First-principles data

When thermal ALD of Rh on Rh(111) from [RhCl(PF3)2]2, then CH3CH2I, then H2 (doses: 10 Pa for 2 s then 100 Pa for 10 s then 100 Pa for 10 s, with 5 s purges) is calculated with a mean-field microkinetic model on RPBE//rev-vdW-DF2 (worse than guessing on published processes) (remark: this model missed its lab check), the lowest temperature of the ALD window (scanned from 50 to 400 °C) is 50 °C and the highest temperature of the ALD window (scanned from 50 to 400 °C) is 325 °C.
We ran a mean-field microkinetic model on rev-vdW-DF2 (worse than guessing on published processes) on thermal Ir ALD on Ir(211) using CpIr(CO)2 followed by N2H4 (doses: 10 Pa for 2 s then 100 Pa for 10 s, with 5 s purges) (remark: this model missed its lab check; every site acts as a step edge in the model; the precursor already loosens a ligand as it lands; the model has no sink for the precursor's carbon, so any that stays limits growth; rests on which adsorbates are assumed to crowd each other; the precursor may go on decomposing, so the real window may end far lower; the film may be impure) and found that its lowest temperature of the ALD window (scanned from 50 to 400 °C) is 350 °C.
We ran a mean-field microkinetic model on optB88-vdW//rev-vdW-DF2 (worse than guessing on published processes) on ruthenium deposition on the (0001) face of ruthenium by thermal ALD with successive exposures to Ru(2,4-dimethylpentadienyl)(EtCp) and N2H4 (doses: 10 Pa for 2 s then 100 Pa for 10 s, with 5 s purges, dmpd: 2,4-dimethylpentadienyl) (remark: this model missed its lab check; the model has no sink for the precursor's carbon, so any that stays limits growth) and found that its lowest temperature of the ALD window (scanned from 50 to 400 °C) is 350 °C.
When the RhF6/SiH4 thermal ALD process for RhSi on Si-terminated RhSi(011) (MnP type, b < a < c setting) (doses: 10 Pa for 2 s then 100 Pa for 10 s, with 5 s purges) is calculated with a mean-field microkinetic model on r2SCAN+rVV10//rev-vdW-DF2 (worse than guessing on published processes) (remark: this model missed its lab check; some by-products' volatility is assumed; saturation is unsure, as dense layers rebuild the surface; a dose's limit may be the assumed depth at some temperatures), the lowest temperature of the ALD window (scanned from 50 to 400 °C) is 125 °C and the highest temperature of the ALD window (scanned from 50 to 400 °C) is 400 °C.